Computed values

an isolated pair of neutral Y and Ir atoms, lowest electronic state found, relative to the separate atoms by scalar-relativistic MP2 (remark: not checked against measurements; less sure, as one determinant describes the pair poorly) => interaction energy at a separation of 0.8 Å 633.2 eV
substitutional Cl on the Co site at the Σ3 (112)[1-10] symmetric tilt grain boundary in CoSi2 (fluorite structure), solute swapped for a Co atom 2.0 Å from the plane of the boundary, one per 1.04 nm² of boundary area by r2SCAN (remark: not checked against measurements) => energy of the segregated solute minus that of the solute on a substitutional site in bulk CoSi2 0.15 eV
gas-phase dissociative electron attachment e⁻ + Hf(NHMe)4 → Hf(NHMe)3 + NHMe⁻ by B2GP-PLYP-D3(BJ)//ωB97X-D3(BJ) (remark: not checked against measurements) => thermochemical threshold at 0 K 3.96 eV
gaseous MoBr3, name: molybdenum tribromide by ωB97X-D3(BJ) => ZPE 0.069 eV
CH3NCH on the (111) surface of copper by r²SCAN+rVV10//rev-vdW-DF2 (remark: the same calculation in rev-vdW-DF2 missed its lab check) => formation energy relative to CH4(g), NH3(g) and H2(g) 3.03 eV
isolated neutral Fe–Sb atom pair, collision: head-on, energy: CM frame, electronic state: lowest found by scalar-relativistic MP2 (remark: not checked against measurements) => distance of closest approach r0 at E = 1 eV 1.953 angstrom, distance of closest approach r0 at E = 3 eV 1.833 angstrom, distance of closest approach r0 at E = 10 eV 1.636 angstrom, distance of closest approach r0 at E = 300 eV 0.860 angstrom
0.25 ML O(fcc)/Ir(111)-(2×2), O atom (bonded to H and C, and to Ir of the surface; donating an H bond to O) of intact adsorbed MeOH, coverage 0.98 × 10¹⁴ cm⁻² by PBEsol ΔSCF on r²SCAN+rVV10 geometries => binding energy Eb of the oxygen 1s level with respect to the Fermi energy after calibration to one experimental line 533.06 eV
SiO2 on Si(110) (model 2), O atom (bonded to 2 Si at 1.63 Å with an angle of 151°; 3.5 Å from the defect's centre; 0.1 Å into the amorphous SiO2 from the interface) at a Si dangling bond (backed by three Si, a centre of the Pb family) (charge +1; 1.5 Å into the Si from the interface) in a stack by r²SCAN ΔSCF on HSE06 geometries (remark: atoms' shifts narrowly missed their lab check; one small model of the interface) => O 1s BE shift (reference: mean peak position inside the amorphous SiO2, defect absent) -0.69 eV
Σ3 (77-5)_1/(-1 -1 11)_2 ATGB (rotation axis [1-10]) in diamond-cubic Si by PBEsol (remark: not checked against measurements; a lower structure may exist; may depend on the cell's size) => specific grain boundary energy 0.751 J m⁻²
HfO2 (space group Pca21), vacancy of Hf, charge -3, spin 1/2, about C1 symmetry, nucleus: Hf with 7 O at 2.00 to 2.31 Å, 4.15 Å from the atom with the most spin by HSE06 (remark: this charge is never the stable one; the electron may be partly the host's own; the isotropic part lacks core polarization) => Hf-177 isotropic HFCC 17.1 MHz, dipolar ¹⁷⁷Hf hyperfine coupling constant T (A∥ = a_iso + 2T) 3.03 MHz
ZrO2 (polar orthorhombic, Pca2_1) co-doped with Y on 6.25% and Ti on 3.12% of cation sites, with charge-compensating vacancies on 1.56% of the O sublattice, fully relaxed Zr29Y2TiO63 supercell, one special quasi-random structure by r2SCAN => mean static relative permittivity at constant strain 28.2, clamped static relative permittivity along a (long axis) 22.3, κ along b (static, fixed strain) 28.3, static relative permittivity εr along the polar c-axis at constant strain 33.9
clean TiN(100) surface, reaction MoF6 → MoF6* (between the inhibitors) at a full inhibitor layer of ethanol (bound by EtOH → C2H5O* + ½ H2; 6.7 per nm²), supercell area 1.78 nm², p_gas = 10 Pa by transition-state theory on r²SCAN+rVV10 (remark: not checked against measurements; each molecule is taken to wait as the bound ion; from a constrained structure, not a true saddle; its electronic state is in doubt; the adsorbed precursor is ionized, so this holds only at about one per cell; the top may be a constrained point on the way into the layer; with estimated vibrations) => Arrhenius Ea of the reaction from the adsorbed state at 400 °C 0.94 eV, log10 of the frequency factor for reaction of the adsorbed molecule in s⁻¹ at 400 °C 12.2, log10 of the rate constant from the adsorbed state in s⁻¹ at 400 °C 5.1, log10 of the site-normalized forward reaction rate in s⁻¹ at 400 °C, treating the reaction as irreversible 4.0
zb-AlN:La with La on 16.7% of cation sites, fully relaxed Al40La8N48 supercell, one special quasi-random structure by PBEsol (remark: not checked against measurements) => energy referenced to the wurtzite polymorph 132.7 meV per formula unit
α-cristobalite SiO2(101) with 4.9 single silanols per nm², F atom (in FXe; bonded to Xe) of reacted XeF2 (split into FHOXe (with OH from the slab, with no bond to the surface) and F (on Si)), coverage 0.61 per nm² by PBEsol ΔSCF on r²SCAN+rVV10 geometries (remark: its lab check passed, but had no case like this; other products may be lower) => F 1s binding energy (referenced to the vacuum level of the adsorbate-free surface, calibrated to one measured line) 689.75 eV
gaseous pyridazine by PBE0-D3(BJ)//ωB97X-D3(BJ) => vertical IP 9.03 eV, IP_ad 8.43 eV
ZrO2 (space group Pca21), Cd on Zr's site by HSE06 => shortest Cd–O separation, defect charge 0 2.13 angstrom, cadmium displacement from the lattice site in the 0 charge state 0.10 angstrom, shortest Cd–O separation, defect charge -2 2.16 angstrom, cadmium displacement from the lattice site in the -2 charge state 0.07 angstrom
La,F-codoped polar orthorhombic Hf0.5Zr0.5O2 (Pca2₁) with La on 6.25% of cation sites and F on 3.12% of anion sites, 0 GPa, one Hf15Zr15La2O62F2 quasirandom supercell, spatially uniform +P to −P switching, cross-plane oxygen motion through Pbcm by r²SCAN+rVV10 => mean anion shift relative to the cation sublattice 0.724 angstrom, effective anion charge averaged over the switching path -1.97 e
wurtzite Al0.75Sc0.25N with Y on 16.7% of the cation sites, (0001) film at 0% biaxial strain, one quasi-random Al28Sc12Y8N48 cell, single domain by r²SCAN+rVV10 => e33 (clamped-ion) -0.50 C m⁻², internal-relaxation part of the piezoelectric stress coefficient e33 3.04 C m⁻², unrelaxed-ion elastic constant C33 339 GPa
gas-phase dissociative ionization e⁻ + Hacac → CH3C(OH)CHCO⁺ + CH3 + 2 e⁻, parent molecule: acetylacetone (enol) by CCSD(T)//ωB97X-D3(BJ) => thermochemical threshold at 0 K 10.05 eV
MoOBr2* → MoOBr* + Br* on the Si-terminated (10-11) surface of hexagonal MoSi2 by r²SCAN+rVV10//rev-vdW-DF2 (remark: this method puts whole depositions too far uphill; the surface itself rearranges) => surface reaction energy ΔE, each adsorbate in its own cell -0.13 eV
HfO2:Sc (Pca2₁, 6.25% cation-site substitution, 1.56% of O sites vacant for charge balance), coherently strained (001) film, +1% biaxial, disorder represented by one Hf30Sc2O63 quasirandom cell, single ferroelectric domain, 1-axis long, 3-axis parallel to the fluorite-referenced polarization by PBEsol (remark: not checked against measurements) => elastic stiffness constant C11 332 GPa, elastic stiffness constant C22 375 GPa, elastic stiffness constant C33 369 GPa, elastic stiffness constant C23 120 GPa, elastic stiffness constant C13 101 GPa, elastic stiffness constant C12 121 GPa
gas-phase dissociative ionization e⁻ + Cu(NH2)(acac) → Cu(NH2) + acac⁺ (rearranged) + 2 e⁻, acac: acetylacetonato by B2GP-PLYP-D3(BJ)//ωB97X-D3(BJ) (remark: not checked against measurements) => thermochemical threshold at 0 K 10.97 eV
interstitial H in amorphous In-Ga-Zn oxide (In:Ga:Zn = 2:3:1), 174-atom sample no. 3, Fermi level at the conduction band minimum, against ½H2 by HSE06 (remark: a learned potential made the glass; the activation energy is too high, to judge by measurements) => formation energy of the most stable site plus percolation barrier for migration, charge +1 0.53 eV
O-vacancy defect near the interface of an amorphous HfO2 film on amorphous In2O3, 2.4 Å into the amorphous In2O3 from interface 1, total charge +1, reaction: H in the O vacancy → the vacancy + H on a nearby anion by HSE06 + transition-state theory with a kT/h prefactor (remark: one path at one site in one model; an end point may not be fully relaxed; may include a change elsewhere in the stack; not checked against measurements) => common logarithm of the forward rate coefficient in s⁻¹, with zero-point correction, at 125 °C -3.9, common logarithm of the forward rate coefficient in s⁻¹, with zero-point correction, at 400 °C 3.2